r2SCAN+U predicts that CoFr$_2$SiO$_4$ (Cmc2$_1$) has a paramagnetic Curie temperature θ$_p$ of -12 K.
r2SCAN+U gives BiCu$_2$O$_6$P (Pnma) a paramagnetic Curie temperature θ$_p$ of -88 K.
DFT (r2SCAN) predicts that RuSnSbO$_6$ (P4$_2$nm) has a paramagnetic Curie temperature θ$_p$ of -1.8 K.
DFT (r2SCAN) predicts that CoVP$_2$ (Pmc2$_1$) (remark: With all its spins parallel, the crystal lies 3.1 meV per spin above this order in r2SCAN, which is far less than in the model. So its spins don't follow the model, and none of these values can be relied on) has a paramagnetic Curie temperature θ$_p$ of -116 K.